Calculated properties

| Crystal | Space group | System | Theory | Smallest nearest-neighbour separation between scandium atoms [Å] | Minimum interatomic distance r_min for Sc-Al pairs [Å] | Smallest nearest-neighbour separation between aluminum atoms [Å] |
|---|---|---|---|---|---|---|
| Al3Sc | Pm-3m, #221 | random vacancies on the Sc sublattice, 5.8 per 100 lattice sites, or 23% of the Sc sites | DFT (PBEsol) | 3.96 | 2.81 | 2.71 |